First-principles data

LDA gives orthorhombic CaHfPt2 [Amm2, no. 38] an E_form of -0.9 eV atom⁻¹.
PBE predicts that tetragonal MnAlSn [P4/nmm, no. 129] has an E_form of -0.1 eV atom⁻¹.
MACE-MPA-0 (machine-learned potential) predicts that tetragonal La3Zr3In2C2 [P-4m2, no. 115] has an E_form of -0.3 eV atom⁻¹.
Experimentally, CoAl (CsCl type, Pm-3m) has a formation enthalpy of -26.4 kcal/mol. PBEsol predicts that rhombohedral cobalt aluminide (CoAl) [R-3m, no. 166] has an E_form of -0.2 eV atom⁻¹.